DFT results

Calculations on C₈H₇NO₄S (P-1) with r2SCAN+rVV10 yield a bulk-to-shear modulus ratio of 2.43, a speed of longitudinal sound waves of 3.73 km/s, a S-wave velocity V_S of 1.92 km/s, a Debye-averaged speed of sound of 2.15 km/s, a Debye temp. of 299 K and a κ_min of 0.92 W/(m K).
With r²SCAN, we obtain for K₂ReN₃ (Cmcm) a hole effective mass along the b axis of 6.5 m_0 and a hole eff. mass (c direction) of 6.5 m_0.